Simulation summary

Formula, Case, Method, Remark, "¹H isotropic hyperfine interaction, mean for the 3 sites bonded to 2 In [MHz]", ⟨A_iso⟩ for ¹H over the 3 sites bonded to 1 In plus 1 Ga [MHz], ⟨A_iso⟩ for ¹H over the 6 sites bonded to 1 In plus 1 Zn [MHz], "¹H isotropic hyperfine interaction, mean for the 6 sites bonded to 2 Zn [MHz]"
non-crystalline InGaZnO4, H that isn't a hydroxyl's at an O vacancy holding one H (charge 0; with one electron trapped on metals), LAK on r2SCAN geometries, not checked against measurements; a learned potential made the glass; such forms are almost never the stable ones; most sites may ionize in a larger cell; some sites aren't minima in HSE06; some sites ionize in HSE06; some sites have a separate and much higher structure than the next lower charge's, 72, 70, 56, 63